Calculated properties

With HSE06 hybrid DFT, we obtain for the complex formed by a silver atom occupying a zinc lattice site and hydrogen at an interstitial site in zinc-blende ZnS (in its lowest form at each charge) (remark: not checked against measurements) a change in defect formation energy at -1.5% volumetric strain under hydrostatic deformation, charge state +1, Fermi level at the VBM of 126 meV, a change in defect formation energy at +1.5% volumetric strain under hydrostatic deformation, charge state +1, Fermi level at the VBM of -124 meV, a strain-induced change in formation energy of the defect in charge state +1 with the Fermi level at the valence band maximum, most favourable orientation, (001) biaxial strain of -2% of 141 meV, a strain-induced change in formation energy of the defect in charge state +1 with the Fermi level at the valence band maximum, most favourable orientation, (001) biaxial strain of +2% of -106 meV, a formation enthalpy change of the defect in charge state +1 with uniaxial loading along [110] to -1% strain, preferred orientation, Fermi energy at the valence-band edge of 46 meV and a formation enthalpy change of the defect in charge state +1 with uniaxial loading along [110] to +1% strain, preferred orientation, Fermi energy at the valence-band edge of -39 meV. Calculations on the complex formed by a phosphorus-on-indium antisite defect and a silicon atom occupying an indium lattice site in InP (in its lowest form at each charge) with HSE06 hybrid DFT (remark: the pair may not be bound) yield a change in defect formation energy at -1.5% volumetric strain under hydrostatic deformation, charge state +3, Fermi level at the VBM of -166 meV, a change in defect formation energy at +1.5% volumetric strain under hydrostatic deformation, charge state +3, Fermi level at the VBM of 156 meV, a strain-induced change in formation energy of the defect in charge state +3 with the Fermi level at the valence band maximum, most favourable orientation, (001) biaxial strain of -2% of -31 meV, a strain-induced change in formation energy of the defect in charge state +3 with the Fermi level at the valence band maximum, most favourable orientation, (001) biaxial strain of +2% of 547 meV, a formation enthalpy change of the defect in charge state +3 with uniaxial loading along [110] to -1% strain, preferred orientation, Fermi energy at the valence-band edge of 90 meV and a formation enthalpy change of the defect in charge state +3 with uniaxial loading along [110] to +1% strain, preferred orientation, Fermi energy at the valence-band edge of 140 meV. With HSE06 hybrid DFT, we obtain for the complex formed by an aluminum atom occupying a silicon lattice site and an oxygen vacancy defect in ZrSiO4 (I41/amd) (in its lowest form at each charge) (remark: not checked against measurements) a change in defect formation energy at -1.5% volumetric strain under hydrostatic deformation, charge state +1, Fermi level at the VBM of 66 meV, a change in defect formation energy at +1.5% volumetric strain under hydrostatic deformation, charge state +1, Fermi level at the VBM of -77 meV, a strain-induced shift in formation energy under -2% in-plane biaxial strain on (001), q = +1, EF = E_VBM of 60 meV, a strain-induced shift in formation energy under +2% in-plane biaxial strain on (001), q = +1, EF = E_VBM of -88 meV, a formation enthalpy change of the defect in charge state +1 with uniaxial loading along [100] to -1% strain, preferred orientation, Fermi energy at the valence-band edge of -55 meV and a formation enthalpy change of the defect in charge state +1 with uniaxial loading along [100] to +1% strain, preferred orientation, Fermi energy at the valence-band edge of -99 meV. With HSE06 hybrid DFT, we obtain for a vanadium atom occupying a gallium lattice site in GaP (in its lowest form at each charge) (remark: not checked against measurements) a change in defect formation energy at -1.5% volumetric strain under hydrostatic deformation, charge state -1, Fermi level at the VBM of 31 meV, a change in defect formation energy at +1.5% volumetric strain under hydrostatic deformation, charge state -1, Fermi level at the VBM of -32 meV, a strain-induced change in formation energy of the defect in charge state -1 with the Fermi level at the valence band maximum, most favourable orientation, (001) biaxial strain of -2% of -73 meV, a strain-induced change in formation energy of the defect in charge state -1 with the Fermi level at the valence band maximum, most favourable orientation, (001) biaxial strain of +2% of -240 meV, a formation enthalpy change of the defect in charge state -1 with uniaxial loading along [110] to -1% strain, preferred orientation, Fermi energy at the valence-band edge of -63 meV and a formation enthalpy change of the defect in charge state -1 with uniaxial loading along [110] to +1% strain, preferred orientation, Fermi energy at the valence-band edge of -74 meV. Calculations on the complex formed by a nitrogen atom occupying an oxygen lattice site and a sodium atom occupying a zinc lattice site in ZnO (in its lowest form at each charge) with HSE06 hybrid DFT (remark: not checked against measurements) yield a change in defect formation energy at -1.5% volumetric strain under hydrostatic deformation, charge state +2, Fermi level at the VBM of 346 meV, a change in defect formation energy at +1.5% volumetric strain under hydrostatic deformation, charge state +2, Fermi level at the VBM of -353 meV, a strain-induced shift in formation energy under -2% in-plane biaxial strain on (001), q = +2, EF = E_VBM of 516 meV, a strain-induced shift in formation energy under +2% in-plane biaxial strain on (001), q = +2, EF = E_VBM of -623 meV, a formation enthalpy change of the defect in charge state +2 with uniaxial loading along [100] to -1% strain, preferred orientation, Fermi energy at the valence-band edge of 87 meV and a formation enthalpy change of the defect in charge state +2 with uniaxial loading along [100] to +1% strain, preferred orientation, Fermi energy at the valence-band edge of -80 meV. With HSE06 hybrid DFT, we obtain for the complex formed by a beryllium atom occupying a silicon lattice site and a phosphorus atom occupying a carbon lattice site in 4H-SiC (in its lowest form at each charge) (remark: the spin is unsure; not checked against measurements) a change in defect formation energy at -1.5% volumetric strain under hydrostatic deformation, charge state +1, Fermi level at the VBM of 139 meV, a change in defect formation energy at +1.5% volumetric strain under hydrostatic deformation, charge state +1, Fermi level at the VBM of -142 meV, a strain-induced shift in formation energy under -2% in-plane biaxial strain on (001), q = +1, EF = E_VBM of 224 meV, a formation enthalpy change of the defect in charge state +1 with uniaxial loading along [100] to -1% strain, preferred orientation, Fermi energy at the valence-band edge of 12 meV and a formation enthalpy change of the defect in charge state +1 with uniaxial loading along [100] to +1% strain, preferred orientation, Fermi energy at the valence-band edge of -103 meV. Calculations on rhodium at an interstitial site in monoclinic HfO2 (in its lowest form at each charge) with HSE06 hybrid DFT (remark: not checked against measurements) yield a change in defect formation energy at -1.5% volumetric strain under hydrostatic deformation, charge state -1, Fermi level at the VBM of 185 meV, a change in defect formation energy at +1.5% volumetric strain under hydrostatic deformation, charge state -1, Fermi level at the VBM of -161 meV, a strain-induced shift in formation energy under -2% in-plane biaxial strain on (001), q = -1, EF = E_VBM of 520 meV, a strain-induced shift in formation energy under +2% in-plane biaxial strain on (001), q = -1, EF = E_VBM of -422 meV, a formation energy relative to the unstrained crystal at -1% strain under [100] uniaxial stress, charge -1, Fermi energy at the valence band edge of 75 meV and a formation energy relative to the unstrained crystal at +1% strain under [100] uniaxial stress, charge -1, Fermi energy at the valence band edge of -71 meV. With HSE06 hybrid DFT, we obtain for the complex formed by a germanium atom occupying a lanthanum lattice site and a nitrogen atom occupying an oxygen lattice site in A-La2O3 (in its lowest form at each charge) (remark: not checked against measurements) a change in defect formation energy at -1.5% volumetric strain under hydrostatic deformation, charge state +2, Fermi level at the VBM of 8 meV, a change in defect formation energy at +1.5% volumetric strain under hydrostatic deformation, charge state +2, Fermi level at the VBM of -24 meV, a strain-induced shift in formation energy under -2% in-plane biaxial strain on (001), q = +2, EF = E_VBM of -232 meV, a strain-induced shift in formation energy under +2% in-plane biaxial strain on (001), q = +2, EF = E_VBM of 276 meV, a formation enthalpy change of the defect in charge state +2 with uniaxial loading along [100] to -1% strain, preferred orientation, Fermi energy at the valence-band edge of -16 meV and a formation enthalpy change of the defect in charge state +2 with uniaxial loading along [100] to +1% strain, preferred orientation, Fermi energy at the valence-band edge of -46 meV. With HSE06 hybrid DFT, we obtain for the complex formed by an yttrium atom occupying an aluminum lattice site and a nitrogen vacancy defect in AlN (in its lowest form at each charge) (remark: not checked against measurements) a change in defect formation energy at -1.5% volumetric strain under hydrostatic deformation, charge state +1, Fermi level at the VBM of 179 meV, a change in defect formation energy at +1.5% volumetric strain under hydrostatic deformation, charge state +1, Fermi level at the VBM of -182 meV, a strain-induced shift in formation energy under -2% in-plane biaxial strain on (001), q = +1, EF = E_VBM of 262 meV, a strain-induced shift in formation energy under +2% in-plane biaxial strain on (001), q = +1, EF = E_VBM of -313 meV, a formation enthalpy change of the defect in charge state +1 with uniaxial loading along [100] to -1% strain, preferred orientation, Fermi energy at the valence-band edge of 9 meV and a formation enthalpy change of the defect in charge state +1 with uniaxial loading along [100] to +1% strain, preferred orientation, Fermi energy at the valence-band edge of -67 meV. With HSE06 hybrid DFT, we obtain for the complex formed by a nitrogen atom occupying an oxygen lattice site and a titanium atom occupying a zirconium lattice site in monoclinic ZrO2 (in its lowest form at each charge) (remark: the supercell may bias an open shell's anisotropy; not checked against measurements) a change in defect formation energy at -1.5% volumetric strain under hydrostatic deformation, charge state +2, Fermi level at the VBM of -51 meV, a strain-induced shift in formation energy under -2% in-plane biaxial strain on (001), q = +2, EF = E_VBM of -370 meV, a formation energy relative to the unstrained crystal at -1% strain under [100] uniaxial stress, charge +2, Fermi energy at the valence band edge of -50 meV and a formation energy relative to the unstrained crystal at +1% strain under [100] uniaxial stress, charge +2, Fermi energy at the valence band edge of 52 meV. Calculations on a zinc divacancy in ZnTe (in its lowest form at each charge) with HSE06 hybrid DFT (remark: the pair may not be bound; not checked against measurements) yield a change in defect formation energy at -1.5% volumetric strain under hydrostatic deformation, charge state -4, Fermi level at the VBM of -134 meV, a change in defect formation energy at +1.5% volumetric strain under hydrostatic deformation, charge state -4, Fermi level at the VBM of 103 meV, a strain-induced change in formation energy of the defect in charge state -4 with the Fermi level at the valence band maximum, most favourable orientation, (001) biaxial strain of -2% of -448 meV, a strain-induced change in formation energy of the defect in charge state -4 with the Fermi level at the valence band maximum, most favourable orientation, (001) biaxial strain of +2% of -303 meV, a formation enthalpy change of the defect in charge state -4 with uniaxial loading along [110] to -1% strain, preferred orientation, Fermi energy at the valence-band edge of -243 meV and a formation enthalpy change of the defect in charge state -4 with uniaxial loading along [110] to +1% strain, preferred orientation, Fermi energy at the valence-band edge of -70 meV. With HSE06 hybrid DFT, we obtain for carbon at an interstitial site in GaAs (in its lowest form at each charge) a change in defect formation energy at -1.5% volumetric strain under hydrostatic deformation, charge state +1, Fermi level at the VBM of 101 meV, a change in defect formation energy at +1.5% volumetric strain under hydrostatic deformation, charge state +1, Fermi level at the VBM of -99 meV, a strain-induced change in formation energy of the defect in charge state +1 with the Fermi level at the valence band maximum, most favourable orientation, (001) biaxial strain of -2% of -93 meV, a strain-induced change in formation energy of the defect in charge state +1 with the Fermi level at the valence band maximum, most favourable orientation, (001) biaxial strain of +2% of -176 meV, a formation enthalpy change of the defect in charge state +1 with uniaxial loading along [110] to -1% strain, preferred orientation, Fermi energy at the valence-band edge of -33 meV and a formation enthalpy change of the defect in charge state +1 with uniaxial loading along [110] to +1% strain, preferred orientation, Fermi energy at the valence-band edge of -45 meV. Calculations on Fe on Zr's site in rock-salt ZrN (Fm-3m) with DFT (PBEsol) (remark: not checked against measurements) yield a formation energy change ΔE_form for a -1.5% hydrostatic change in cell volume of -90 meV, a formation energy change ΔE_form for a +1.5% hydrostatic change in cell volume of 78 meV, a change in defect formation energy at -2% biaxial strain in the (001) plane of -268 meV, a change in defect formation energy at -1% strain under uniaxial stress along [100] of -50 meV and a change in defect formation energy at +1% strain under uniaxial stress along [100] of 24 meV. With HSE06 hybrid DFT, we obtain for S on As's site in CuAu-I ordered InGaAs2 (P-4m2) (an ordered alloy, in its lowest form at each charge) (remark: not checked against measurements) a change in defect formation energy at -1.5% volumetric strain under hydrostatic deformation, charge state +1, Fermi level at the VBM of -11 meV, a change in defect formation energy at +1.5% volumetric strain under hydrostatic deformation, charge state +1, Fermi level at the VBM of 10 meV, a strain-induced shift in formation energy under -2% in-plane biaxial strain on (001), q = +1, EF = E_VBM of 54 meV, a strain-induced shift in formation energy under +2% in-plane biaxial strain on (001), q = +1, EF = E_VBM of -21 meV, a formation energy at -1% strain under uniaxial stress along [100] (tetragonal axes) relative to the unstrained crystal, charge state +1, energetically most favourable orientation, Fermi level at the valence band maximum of 47 meV and a formation energy at +1% strain under uniaxial stress along [100] (tetragonal axes) relative to the unstrained crystal, charge state +1, energetically most favourable orientation, Fermi level at the valence band maximum of 16 meV. Calculations on the complex formed by a silicon atom occupying an arsenic lattice site and hydrogen at an interstitial site in cubic BAs (F-43m) (in its lowest form at each charge) with HSE06 hybrid DFT (remark: the pair may not be bound; a charge isn't stable at this strain; not checked against measurements) yield a change in defect formation energy at -1.5% volumetric strain under hydrostatic deformation, charge state -2, Fermi level at the VBM of 64 meV, a strain-induced change in formation energy of the defect in charge state -2 with the Fermi level at the valence band maximum, most favourable orientation, (001) biaxial strain of -2% of -105 meV, a strain-induced change in formation energy of the defect in charge state -2 with the Fermi level at the valence band maximum, most favourable orientation, (001) biaxial strain of +2% of -536 meV, a formation enthalpy change of the defect in charge state -2 with uniaxial loading along [110] to -1% strain, preferred orientation, Fermi energy at the valence-band edge of -135 meV and a formation enthalpy change of the defect in charge state -2 with uniaxial loading along [110] to +1% strain, preferred orientation, Fermi energy at the valence-band edge of -156 meV. Calculations on the complex formed by a boron atom occupying a magnesium lattice site and a lithium atom occupying a magnesium lattice site in MgO (in its lowest form at each charge) with HSE06 hybrid DFT (remark: not checked against measurements) yield a change in defect formation energy at -1.5% volumetric strain under hydrostatic deformation, charge state 0 of 6 meV, a change in defect formation energy at +1.5% volumetric strain under hydrostatic deformation, charge state 0 of -16 meV, a formation energy relative to the unstrained crystal at -2% biaxial strain in the (001) plane, most stable orientation, defect charge 0 of -92 meV, a formation energy relative to the unstrained crystal at +2% biaxial strain in the (001) plane, most stable orientation, defect charge 0 of -96 meV, a formation enthalpy change of the defect in charge state 0 with uniaxial loading along [110] to -1% strain, preferred orientation of -44 meV and a formation enthalpy change of the defect in charge state 0 with uniaxial loading along [110] to +1% strain, preferred orientation of -38 meV. Calculations on the complex formed by an yttrium atom occupying a hafnium lattice site and hydrogen at an interstitial site in HfSiO4 (I41/amd) (in its lowest form at each charge) with HSE06 hybrid DFT (remark: the pair may not be bound; not checked against measurements) yield a change in defect formation energy at -1.5% volumetric strain under hydrostatic deformation, charge state -2, Fermi level at the VBM of 262 meV, a change in defect formation energy at +1.5% volumetric strain under hydrostatic deformation, charge state -2, Fermi level at the VBM of -266 meV, a strain-induced shift in formation energy under -2% in-plane biaxial strain on (001), q = -2, EF = E_VBM of 335 meV, a strain-induced shift in formation energy under +2% in-plane biaxial strain on (001), q = -2, EF = E_VBM of -337 meV, a formation enthalpy change of the defect in charge state -2 with uniaxial loading along [100] to -1% strain, preferred orientation, Fermi energy at the valence-band edge of 48 meV and a formation enthalpy change of the defect in charge state -2 with uniaxial loading along [100] to +1% strain, preferred orientation, Fermi energy at the valence-band edge of -108 meV. Calculations on F on O's site next to Y on Al's site in alpha-Al2O3 (R-3c) (in its lowest form at each charge) with HSE06 hybrid DFT (remark: not checked against measurements) yield a change in defect formation energy at -1.5% volumetric strain under hydrostatic deformation, charge state -1, Fermi level at the VBM of 448 meV, a change in defect formation energy at +1.5% volumetric strain under hydrostatic deformation, charge state -1, Fermi level at the VBM of -450 meV, a strain-induced shift in formation energy under +2% in-plane biaxial strain on (001), q = -1, EF = E_VBM of -1454 meV, a formation enthalpy change of the defect in charge state -1 with uniaxial loading along [100] to -1% strain, preferred orientation, Fermi energy at the valence-band edge of 142 meV and a formation enthalpy change of the defect in charge state -1 with uniaxial loading along [100] to +1% strain, preferred orientation, Fermi energy at the valence-band edge of -308 meV. Calculations on Be on Al's site next to interstitial H in zinc-blende AlAs (F-43m) (in its lowest form at each charge) with HSE06 hybrid DFT (remark: not checked against measurements) yield a change in defect formation energy at -1.5% volumetric strain under hydrostatic deformation, charge state 0 of -7 meV, a change in defect formation energy at +1.5% volumetric strain under hydrostatic deformation, charge state 0 of 4 meV, a formation energy relative to the unstrained crystal at -2% biaxial strain in the (001) plane, most stable orientation, defect charge 0 of -22 meV, a formation energy relative to the unstrained crystal at +2% biaxial strain in the (001) plane, most stable orientation, defect charge 0 of -2 meV, a formation enthalpy change of the defect in charge state 0 with uniaxial loading along [110] to -1% strain, preferred orientation of -16 meV and a formation enthalpy change of the defect in charge state 0 with uniaxial loading along [110] to +1% strain, preferred orientation of -14 meV.